DFT (r2SCAN) gives an O atom (bonded to 1 In and 2 Ga; to 2 Ga and 1 Zn without the defect; 3.45 Å from the defect) at interstitial H (charge -1; as a hydroxyl; nearest metals Ga at 2.2 Å, Zn at 2.4 Å, In at 2.7 Å, Ga at 2.8 Å and Zn at 2.9 Å) in amorphous InGaZnO4 of low density (5.53 g/cm³) (remark: not checked against measurements; a learned potential made the glass; metals trap two of the electrons, and in HSE06 such forms are almost never as stable as charge +1; includes a lasting rearrangement of the glass; without the cell's charged background, about 0.2 eV higher per unit of positive charge; with the core hole its sign may differ) an O 1s binding energy shift in the initial-state approximation, relative to the O mean in the pristine film of -0.03 eV and a defect-induced initial-state shift in the O 1s binding energy of the same atom of -0.27 eV.
DFT (r2SCAN) predicts that an O atom (bonded to 3 In; 3.41 Å from the defect) at interstitial H (charge -1; as a hydroxyl; nearest metals In at 2.5 Å, In at 2.7 Å, In at 2.7 Å, In at 2.7 Å and In at 2.8 Å) in amorphous oxide of In and Ga in the atomic ratio 3:1 (remark: not checked against measurements; a learned potential made the glass; it may ionize in a larger cell; metals trap two of the electrons, and in HSE06 such forms are almost never as stable as charge +1; without the cell's charged background, about 0.2 eV higher per unit of positive charge; with the core hole its sign may differ) has an O 1s binding energy shift in the initial-state approximation, relative to the O mean in the pristine film of -0.33 eV and a defect-induced initial-state shift in the O 1s binding energy of the same atom of 0.15 eV.
DFT (r2SCAN) gives an O atom (bonded to 3 Ga; 2.30 Å from the defect) at an O vacancy holding one H (charge -1; as H on metal; the missing O was bonded to 3 Ga; nearest metals Ga at 1.8 Å, Ga at 1.9 Å, Ga at 2.4 Å, Ga at 3.3 Å and Ga at 3.6 Å) in amorphous form of Ga2O3 (remark: not checked against measurements; a learned potential made the glass; metals trap two of the electrons, and in HSE06 such forms are almost never as stable as charge +1; without the cell's charged background, about 0.2 eV higher per unit of positive charge; with the core hole its sign may differ) an O 1s binding energy shift in the initial-state approximation, relative to the O mean in the pristine film of 0.67 eV and a defect-induced initial-state shift in the O 1s binding energy of the same atom of 0.82 eV.
DFT (r2SCAN) gives an O atom (bonded to 4 In; 2.74 Å from the defect) at an O vacancy (charge 0; the missing O was bonded to 4 In; nearest metals In at 1.6 Å, In at 2.0 Å, In at 2.2 Å, In at 2.6 Å and Ga at 3.7 Å) in amorphous In-Ga-Zn oxide (In:Ga:Zn = 4:1:1) (remark: not checked against measurements; a learned potential made the glass; it may ionize in a larger cell; with the core hole its sign may differ) an O 1s binding energy shift in the initial-state approximation, relative to the O mean in the pristine film of -0.24 eV and a defect-induced initial-state shift in the O 1s binding energy of the same atom of 0.18 eV.
DFT (r2SCAN) predicts that an O atom (neighbours Ga at 1.86 Å (which has 4 O), Ga at 1.90 Å (4 O), In at 2.26 Å (6 O); 2.5 Å from the defect) at interstitial H (charge -1; as H on metal; nearest metals Ga at 1.7 Å, Ga at 1.7 Å, Ga at 2.8 Å, Ga at 3.1 Å and Zn at 3.3 Å) in amorphous In-Ga-Zn oxide (In:Ga:Zn = 2:1:1) (remark: not checked against measurements; a learned potential made the glass; usually not the lowest form at this charge; without the cell's charged background, about 0.2 eV higher per unit of positive charge; with the core hole its sign may differ) has an O 1s binding energy shift in the initial-state approximation, relative to the O mean in the pristine film of -0.16 eV and a defect-induced initial-state shift in the O 1s binding energy of the same atom of -0.60 eV.
DFT (r2SCAN) gives an O atom (bonded to 3 In and 1 Ga; 3.70 Å from the defect) at interstitial H (charge +1; as a hydroxyl; nearest metals Ga at 2.4 Å, Ga at 2.5 Å, In at 2.5 Å, In at 2.6 Å and Ga at 3.1 Å) in amorphous In-Ga oxide (In:Ga = 1:1) (remark: not checked against measurements; a learned potential made the glass; without the cell's charged background, about 0.2 eV higher per unit of positive charge; with the core hole its sign may differ) an O 1s binding energy shift in the initial-state approximation, relative to the O mean in the pristine film of -0.19 eV and a defect-induced initial-state shift in the O 1s binding energy of the same atom of 0.00 eV.
DFT (r2SCAN) gives an O atom (bonded to 4 In; 3.37 Å from the defect) at interstitial H (charge -1; as a hydroxyl; nearest metals In at 2.5 Å, In at 2.8 Å, In at 2.8 Å, Ga at 2.8 Å and Zn at 2.9 Å) in amorphous mixed oxide of indium, gallium and zinc in the atomic proportions 10:1:1 (remark: not checked against measurements; a learned potential made the glass; it may ionize in a larger cell; metals trap two of the electrons, and in HSE06 such forms are almost never as stable as charge +1; includes a lasting rearrangement of the glass; without the cell's charged background, about 0.2 eV higher per unit of positive charge; with the core hole its sign may differ) an O 1s binding energy shift in the initial-state approximation, relative to the O mean in the pristine film of -0.60 eV and a defect-induced initial-state shift in the O 1s binding energy of the same atom of -0.20 eV.
DFT (r2SCAN) predicts that an O atom (bonded to 1 In and 3 Zn; 2.71 Å from the defect) at interstitial H (charge +1; as a hydroxyl; nearest metals Zn at 2.5 Å, In at 2.7 Å, Zn at 2.7 Å, In at 2.8 Å and Zn at 2.8 Å) in amorphous mixed oxide of indium, gallium and zinc in the atomic proportions 3:1:1 (remark: not checked against measurements; a learned potential made the glass; without the cell's charged background, about 0.2 eV higher per unit of positive charge; with the core hole its sign may differ) has an O 1s binding energy shift in the initial-state approximation, relative to the O mean in the pristine film of 0.14 eV and a defect-induced initial-state shift in the O 1s binding energy of the same atom of -0.09 eV.
DFT (r2SCAN) predicts that an O atom (bonded to 1 Ga and 2 Zn; to 1 In, 1 Ga and 2 Zn without the defect; 3.12 Å from the defect) at an O vacancy holding one H (charge +1; as H on metal; the missing O was bonded to 4 Zn; nearest metals Zn at 2.1 Å, Zn at 2.3 Å, Zn at 2.4 Å, Zn at 2.6 Å and Zn at 3.3 Å) in amorphous mixed oxide of indium, gallium and zinc in the atomic proportions 1:1:4 (remark: not checked against measurements; a learned potential made the glass; includes a lasting rearrangement of the glass; without the cell's charged background, about 0.2 eV higher per unit of positive charge; with the core hole its sign may differ) has an O 1s binding energy shift in the initial-state approximation, relative to the O mean in the pristine film of 0.09 eV and a defect-induced initial-state shift in the O 1s binding energy of the same atom of -0.29 eV.
DFT (r2SCAN) gives an O atom (bonded to 1 In, 1 Ga and 2 Zn; 3.46 Å from the defect) at interstitial H (charge +1; as a hydroxyl; nearest metals Zn at 2.5 Å, Zn at 2.5 Å, In at 2.7 Å, Zn at 2.7 Å and In at 3.0 Å) in amorphous mixed oxide of indium, gallium and zinc in the atomic proportions 2:1:3 (remark: not checked against measurements; a learned potential made the glass; without the cell's charged background, about 0.2 eV higher per unit of positive charge; with the core hole its sign may differ) an O 1s binding energy shift in the initial-state approximation, relative to the O mean in the pristine film of 0.70 eV and a defect-induced initial-state shift in the O 1s binding energy of the same atom of -0.01 eV.
DFT (r2SCAN) gives an O atom (bonded to 1 In, 1 Ga and 2 Zn; 3.48 Å from the defect) at an O vacancy holding one H (charge -1; as H on metal; the missing O was bonded to 2 In, 1 Ga and 1 Zn; nearest metals In at 2.0 Å, Zn at 2.0 Å, Ga at 2.5 Å, In at 2.6 Å and Zn at 3.1 Å) in amorphous mixed oxide of indium, gallium and zinc in the atomic proportions 1:3:6 (remark: not checked against measurements; a learned potential made the glass; the structure isn't a minimum in HSE06; metals trap two of the electrons, and in HSE06 such forms are almost never as stable as charge +1; includes a lasting rearrangement of the glass; without the cell's charged background, about 0.2 eV higher per unit of positive charge; with the core hole its sign may differ) an O 1s binding energy shift in the initial-state approximation, relative to the O mean in the pristine film of -0.06 eV and a defect-induced initial-state shift in the O 1s binding energy of the same atom of 0.10 eV.
DFT (r2SCAN) gives an O atom (bonded to 2 Ga and 1 Zn; 3.96 Å from the defect) at an O vacancy (charge +2; the missing O was bonded to 1 In, 1 Ga and 2 Zn; nearest metals In at 2.4 Å, Zn at 2.5 Å, Zn at 2.8 Å, Ga at 3.0 Å and Ga at 3.3 Å) in amorphous mixed oxide of indium, gallium and zinc in the atomic proportions 1:3:2 (remark: not checked against measurements; a learned potential made the glass; without the cell's charged background, about 0.2 eV higher per unit of positive charge; with the core hole its sign may differ) an O 1s binding energy shift in the initial-state approximation, relative to the O mean in the pristine film of 0.54 eV and a defect-induced initial-state shift in the O 1s binding energy of the same atom of 0.01 eV.
DFT (r2SCAN) predicts that an O atom (bonded to 4 Zn; 2.85 Å from the defect) at an O vacancy (charge 0; the missing O was bonded to 1 In and 3 Zn; nearest metals In at 1.7 Å, Zn at 1.8 Å, Zn at 1.9 Å, Zn at 2.3 Å and Zn at 3.4 Å) in amorphous In-Zn oxide (In:Zn = 1:3) (remark: not checked against measurements; a learned potential made the glass; with the core hole its sign may differ) has an O 1s binding energy shift in the initial-state approximation, relative to the O mean in the pristine film of 0.23 eV and a defect-induced initial-state shift in the O 1s binding energy of the same atom of 0.25 eV.